{"compound": "surface reaction CH₃CH₂OH(ads) + F(ads) → CH₃CH₂O(ads) + HF(ads) on Rh(111)", "method": "RPBE//rev-vdW-DF2", "remark": "a lower minimum lies just before the saddle; the top lies below the separated reactants or products", "reaction barrier referenced to the separately adsorbed reactants [eV]": -0.05}
{"compound": "surface reaction CH₃CH(ads) + O(ads) → CH₂CH(ads) + OH(ads) on Ni(111)", "method": "rev-vdW-DF2", "remark": "this method missed its lab check", "reaction barrier referenced to the separately adsorbed reactants [eV]": 1.25}